Formula & Case & Theory & Remark & Result \\
\hline
amorphous In-Ga-Zn-O (In:Ga:Zn = 2:3:1) & In atom (bonded to 5 O; to 6 O without the defect; 2.86 Å from the defect) at an O vacancy with one H 2.9 Å away (charge -1; as H on metal; the missing O was bonded to 2 In and 2 Ga; the metals nearest to the vacant site are Zn at 0.9 Å, In at 2.2 Å, In at 2.4 Å, Ga at 2.6 Å and Zn at 3.4 Å) & DFT-r2SCAN & such values missed their lab check, which had only other elements; a learned potential made the glass; metals trap two of the electrons, and in HSE06 such forms are almost never as stable as charge +1 & C_Q(¹¹⁵In) -156 MHz; EFG tensor asymmetry 0.29 \\
non-crystalline In-Zn oxide of metal composition In:Zn = 2:1 & In atom (bonded to 6 O; 2.78 Å from the defect) at interstitial H (charge +1; as a hydroxyl; nearest metals In at 2.5 Å, In at 2.6 Å, Zn at 2.7 Å, In at 2.8 Å and Zn at 2.9 Å) & HSE06 on r²SCAN geometries & such values missed their lab check, which had only other elements; a learned potential made the glass & C_Q(¹¹⁵In) 175 MHz \\